Simulation summary

| Formula | Space group | Theory | Remark | ΔE_mix vs. R-3 TiAlBr₆ and R-3 TiAlCl₆ [meV atom⁻¹] |
|---|---|---|---|---|
| TiAlBr₅Cl | P1 | r²SCAN | doubtful: the cells may differ in a second way, such as a distortion that only some of them made, so their differences needn't come from the stated change | -10.29 |